DFT results

formula; symmetry; case; theory; remark; WF [eV]; measured
CV2; Pbcn; (110) surface, 10.6 Å film; HSE06 hybrid DFT; -; 2.93; -
ε-Ti2N; P42/mnm; (110) surface, 6.9 Å film; r2SCAN meta-GGA; -; 3.59; -
Ag2Nb3Se6Te; Amm2, no. 38; (010) face, 10.2 Å thick film; r2SCAN meta-GGA; doubtful; 4.27; -
Hf2TaSn2Se10; C2/m; sheet, 2 layers; r²SCAN+D3(BJ); doubtful: the cells may differ in a second way, such as a distortion that only some of them made, so their differences needn't come from the stated change; 5.53; -
CoPTe; P21/c, no. 14; (010) face, 11.5 Å thick film; OFR2; -; 4.72; -
NiBi4; P4/nbm, no. 125; (101) face, 9.0 Å thick film; r2SCAN meta-GGA; -; 4.04; -
cobalt metal; P6/mmm, no. 191; (0001) face, 6.4 Å thick film; DFT (PBEsol); -; 4.92; Co (P63/mmc): work function = 5.2 eV (single crystal, (0001) face, angle-resolved photoemission)
RhZn2Al6; P-62m, no. 189; (10-10) face, 12.3 Å thick film; r²SCAN+D3(BJ)-ATM; -; 4.53; -
BaAu2AgGa; I-4m2, no. 119; (100) face, 4.4 Å thick film; r2SCAN meta-GGA; -; 2.90; -
WCr; -; (001) film, about 13 Å thick ({110} on the underlying cubic axes), with Mn for the outermost Cr; r2SCAN meta-GGA; doubtful; 4.71; -
La2Ni2Sn; P4/mbm, no. 127; (100) face, 7.5 Å thick film; HSE06 hybrid DFT; -; 2.47; -
RhPtGe2; Pmn21, no. 31; (010) face, 11.1 Å thick film; optPBE-vdW; -; 4.87; -
CrCo3; -; (0001) film, about 8 Å thick, with Ir for the outermost Co; HSE06 hybrid DFT; doubtful: the run may have ended in a false, metastable or unconverged electronic or spin state; 4.93; -
HfCoSi3; Cmmm; (100) surface, 7.6 Å film; BEEF-vdW; -; 4.79; -
Ba3RuN3; P63/m, no. 176; (0001) face, 8.2 Å thick film; HSE06 hybrid DFT; -; 2.46; -
Pd2AgGa; P4/mmm, no. 123; (110) face, 4.1 Å thick film; HSE12s; -; 4.25; -
Au2CuSn4; C2/m, no. 12; (001) face, 17.6 Å thick film; r²SCAN+D3(BJ)-ATM; -; 4.42; -
Pd6SnSb2; P-62m, no. 189; (10-10) face, 12.9 Å thick film; WC; -; 4.58; -
Hf3TiBi2P2; P3m1, no. 156; (11-20) face, 7.5 Å thick film; DFT (PBEsol); -; 4.15; -
NbW4Mo5; P4/mmm, no. 123; (101) face, 9.3 Å thick film; DFT (PBEsol); -; 4.01; -
YbMgSn; P-62m, no. 189; (10-10) face, 19.5 Å thick film; r2SCAN meta-GGA; -; 3.14; -
ZrTi2Sn2Se10; -; neutral Sn vacancy (V_{Sn}) in a sheet, 30-atom supercell; DFT-LDA; doubtful; 5.74; -
Ba2Sr8Mg; C2/m, no. 12; (110) face, 12.1 Å thick film; DFT (PBEsol); -; 2.45; -
CoPt2Ge4; C2/m; (110) surface, 9.5 Å film; HSE06 hybrid DFT; -; 4.62; -